Calculated properties

Cs2HfIBr5 [I4mm] by r2SCAN+rVV10 -> occupation n_5p per Cs atom 6.0, occupied Cs 5p band centre relative to the VBM -7.03 eV, occupation n_5d per Hf atom 2.5, occupation n_5p per I atom 5.4, occupied I 5p band centre relative to the VBM -1.04 eV, occupation n_4p per Br atom 5.5
C₉H₉NNaO₇PS [P1̄] by r2SCAN+rVV10 -> occupation n_2p per C atom 2.3, occupied C 2p band centre relative to the VBM -6.00 eV, occupation n_3p per P atom 1.9, occupied P 3p band centre relative to the VBM -6.41 eV, occupation n_2p per O atom 4.7, occupied O 2p band centre relative to the VBM -4.26 eV
barium zinc germanide BaZn₂Ge₂ [I4/mmm] by r2SCAN -> occupation n_4p per Ge atom 3.4, band center ε_4p − E_F of occupied Ge states -2.60 eV
yttrium cobalt silver carbide Y₂CoAgC [P4/mmm] by r2SCAN -> occupation n_2p per C atom 3.4, band center ε_2p − E_F of occupied C states -3.44 eV
barium ruthenium antimonide BaRu₂Sb₂ [I4/mmm] by r2SCAN+rVV10 -> occupation n_5p per Sb atom 3.5, band center ε_5p − E_F of occupied Sb states -3.74 eV
ScRuIrGa intermetallic [Pmmm] by r2SCAN -> occupation n_4s per Ga atom 1.1, band center ε_4s − E_F of occupied Ga states -7.35 eV, occupation n_4p per Ga atom 2.3, band center ε_4p − E_F of occupied Ga states -3.48 eV
magnesium platinum arsenide MgPtAs [F4̄3m] by r2SCAN -> occupation n_5d per Pt atom 9.2, band center ε_5d − E_F of occupied Pt states -3.41 eV, occupation n_4s per As atom 1.8, band center ε_4s − E_F of occupied As states -11.21 eV, occupation n_4p per As atom 3.9, band center ε_4p − E_F of occupied As states -3.72 eV
C₂H₉GeNO [Pnma] by r2SCAN+rVV10 -> occupation n_2p per N atom 3.0, occupied N 2p band centre relative to the VBM -4.16 eV, occupation n_1s per H atom 0.8, occupied H 1s band centre relative to the VBM -5.13 eV, occupation n_4s per Ge atom 1.0, occupied Ge 4s band centre relative to the VBM -9.29 eV
Fe(BC₄N₄)₂·2H₂O [I4̄2d] by r2SCAN+rVV10 -> occupation n_3d per Fe atom 6.1, occupied Fe 3d band centre relative to the VBM -3.21 eV, occupation n_2p per B atom 2.3, occupied B 2p band centre relative to the VBM -8.76 eV, occupation n_2p per C atom 2.3, occupied C 2p band centre relative to the VBM -5.68 eV
silver bismuth nickel telluride AgBiNiTe₃ [Pnma] by r2SCAN+rVV10 -> occupation n_3d per Ni atom 8.9, band center ε_3d − E_F of occupied Ni states -2.28 eV, occupation n_5s per Te atom 1.9, band center ε_5s − E_F of occupied Te states -11.70 eV, occupation n_5p per Te atom 4.3, band center ε_5p − E_F of occupied Te states -3.37 eV
LaMgPd₆ intermetallic [P4/mmm] by r2SCAN -> occupation n_5d per La atom 2.2, band center ε_5d − E_F of occupied La states -2.87 eV, occupation n_4f per La atom 0.3, band center ε_4f − E_F of occupied La states -2.25 eV, occupation n_4d per Pd atom 9.4, band center ε_4d − E_F of occupied Pd states -2.44 eV
Pd3Al7 [Im-3m] by r2SCAN -> occupation n_4d per Pd atom 9.3, band center ε_4d − E_F of occupied Pd states -4.48 eV, occupation n_3p per Al atom 2.0, band center ε_3p − E_F of occupied Al states -3.59 eV